Formula  Symmetry  Method  Remark  Result
La3Mg3Zn8  Immm  r²SCAN  -  reflectance (450 nm) 64 %; reflectance (550 nm) 62 %; reflectance (633 nm) 63 %; reflectance (650 nm) 63 %
Zr5CN4  R-3m, No. 166  r²SCAN  -  electrons per atom (filled shells, Zr 4d) 2.5; band centre from the Fermi level (filled shells, Zr 4d) -4.19 eV; electrons per atom (filled shells, C 2p) 3.3; band centre from the Fermi level (filled shells, C 2p) -3.46 eV; electrons per atom (filled shells, N 2p) 4.2; band centre from the Fermi level (filled shells, N 2p) -5.21 eV
C2H8MnN10  P21  r2SCAN+rVV10  -  field gradient Vzz (Mn) 0.63 ×10²¹ V/m²; field gradient's asymmetry (Mn) 0.26; quadrupole coupling size (Mn) 5.04 MHz; highest NQR line (Mn) 1.49 MHz
BaSr2CaIn4  R-3m, No. 166  r²SCAN  -  electrons per atom (filled shells, Ba 5p) 5.9; band centre from the Fermi level (filled shells, Ba 5p) -13.82 eV; electrons per atom (filled shells, In 5s) 1.6; band centre from the Fermi level (filled shells, In 5s) -5.15 eV; electrons per atom (filled shells, In 5p) 2.6; band centre from the Fermi level (filled shells, In 5p) -1.24 eV
Sc2Rh5B4  Fmmm, No. 69  r²SCAN  -  volume 12.8 Å³ per atom
C10H22I2N10NiS2  P-1, No. 2  r2SCAN+rVV10  -  mean Bader charge (Ni) 1.24 e; mean Bader charge (C) 0.37 e; mean Bader charge (N) -0.92 e; mean Bader charge (H) 0.25 e; mean Bader charge (S) 0.12 e; mean Bader charge (I) -0.73 e
LaY4Ag5  P4/mmm, No. 123  r²SCAN  -  states at the Fermi level 0.62 per eV per atom
C12H12Br6N6Re  P-1  r2SCAN+rVV10  -  electrons per atom (filled shells, H 1s) 0.5; band centre from the valence band top (filled shells, H 1s) -6.49 eV; electrons per atom (filled shells, Br 4p) 5.4; band centre from the valence band top (filled shells, Br 4p) -2.01 eV
C12H18O5  Pc, No. 7  r2SCAN+rVV10  -  formation energy -0.36 eV per atom
Ca3Ni2Al7  R-3m  r²SCAN  metallic, and in good metals electrons carry most of the heat  bulk over shear modulus 1.41; longitudinal sound speed 6.77 km/s; transverse sound speed 4.09 km/s; mean sound speed 4.52 km/s; Debye temperature 507 K; minimum lattice thermal conductivity 1.2 W/(m K)
LaSc2Mg3  P4/mmm, No. 123  r²SCAN  -  mean Bader charge (La) 0.47 e; mean Bader charge (Sc) 0.84 e; mean Bader charge (Mg) -0.72 e
MgZnNI  Pnma, No. 62  r²SCAN  -  field gradient Vzz (Mg) -5.65 ×10²¹ V/m²; field gradient's asymmetry (Mg) 0.25; quadrupole coupling size (Mg) 27.2 MHz; highest NQR line (Mg) 8.06 MHz; field gradient Vzz (Zn) -22.4 ×10²¹ V/m²; field gradient's asymmetry (Zn) 0.05